R8 silicon (R-3) / PW91 / E − E_lonsdaleite: 155.4 meV/atom